Compound  System  Functional  Remark  Band position (harmonic approximation) [1/cm]
SiO<sub>2</sub> (amorphous, surface OH: 4.1 nm⁻²)  loss peak (mostly the O-H stretch of hydrogen-bonded OH bonded to Si) in the infrared difference spectrum (after less before, reacting groups only, field normal to the surface, 20 cm-1 line width) of the step O-H* + O-HfBr3* → (O)2HfBr2* + HBr (earlier: HfBr4 binds at O-H and loses Br as HBr), supercell cross-section 1.5 nm²  r2SCAN+rVV10  such values missed their lab check in r2SCAN+rVV10; one small patch, and a learned potential made the glass; the product may have lower forms  3518